Computed values

At the r²SCAN+rVV10 level, the cubic PbTe(100)/tetragonal BaHBr(001) interface shows a work of separation of 0.479 J m-2, a shortest distance across the interface of 3.13 Å and an interface dipole (ID) of 0.0813 eV.

According to r²SCAN+rVV10, the orthorhombic Ru$_2$Si(001)/monoclinic Ca$_3$WO$_6$(001) interface, lattice match 2 (remark: this method failed a lab check: work of separation) has a work of separation of 1.49 J m-2.

At the r²SCAN+rVV10 level, Fm-3m BaTe(100) on I4/mmm Ba2HfS4(001) shows a work of separation of 0.876 J m-2, a shortest distance across the interface of 3.10 Å and an interface dipole (ID) of 0.657 eV.

At the r²SCAN+rVV10 level, the cubic FeCo(110)/cubic InP(110) interface (remark: this method failed a lab check: work of separation) shows a work of separation of 2.24 J m-2.

According to r²SCAN+rVV10, P-421m BaS3(100) on Fm-3m MgO(100), fit 2 has a work of separation of 0.342 J m-2, a shortest distance across the interface of 2.65 Å and an interface dipole (ID) of 0.369 eV.

According to r²SCAN+rVV10, the cubic Pt(100)/tetragonal SrZnF$_4$(001) interface (remark: this method failed a lab check: work of separation) has a work of separation of 0.570 J m-2.

At the r²SCAN+rVV10 level, Fm-3m Al(111) on I4/m Ti5Te4(110) shows a work of separation of 1.00 J m-2, a shortest distance across the interface of 2.78 Å and a contact potential difference (CPD) of 0.279 eV.

At the r²SCAN+rVV10 level, the trigonal Nd$_2$O$_2$Se(0001)/monoclinic In$_6$S$_7$(101) interface shows a work of separation of 0.551 J m-2, a shortest distance across the interface of 2.12 Å and an interface dipole (ID) of -0.635 eV.

At the r²SCAN+rVV10 level, the orthorhombic KNbO$_3$(010)/cubic BaSnO$_3$(110) interface, lattice match 2 shows a work of separation of 2.84 J m-2, a shortest distance across the interface of 2.02 Å and an interface dipole (ID) of 0.114 eV.

According to r²SCAN+rVV10, F-43m NdPdBi(110) on F-43m GaAs(110) has a work of separation of 1.00 J m-2, a shortest distance across the interface of 2.48 Å and an interface dipole (ID) of -1.24 eV.

According to r²SCAN+rVV10, the cubic CaSe(100)/hexagonal AlN(10$\bar{1}$0) interface has a work of separation of 0.815 J m-2, a shortest distance across the interface of 2.42 Å and an interface dipole (ID) of -0.850 eV.

According to r²SCAN+rVV10, R3m BaTiO3(11-20) on Pnma CaZrO3(001) has a work of separation of 2.58 J m-2, a shortest distance across the interface of 2.05 Å and an interface dipole (ID) of 0.0291 eV.

According to r²SCAN+rVV10, the tetragonal Sn(101)/cubic YAg(111) interface, lattice match 3 has a work of separation of 2.23 J m-2, a shortest distance across the interface of 2.86 Å and a contact potential difference (CPD) of 1.42 eV.

At the r²SCAN+rVV10 level, the cubic SrO(100)/cubic AlAs(100) interface shows a work of separation of 1.31 J m-2, a shortest distance across the interface of 1.78 Å and an interface dipole (ID) of -3.70 eV.

At the r²SCAN+rVV10 level, P6222 NbSi2(0001) on P212121 BaSiO3(001) (remark: this method failed a lab check: work of separation) shows a work of separation of 0.808 J m-2.

According to r²SCAN+rVV10, the trigonal GeO$_2$(10$\bar{1}$0)/orthorhombic Mg$_2$PN$_3$(100) interface has a work of separation of 2.61 J m-2, a shortest distance across the interface of 1.88 Å and an interface dipole (ID) of 4.19 eV.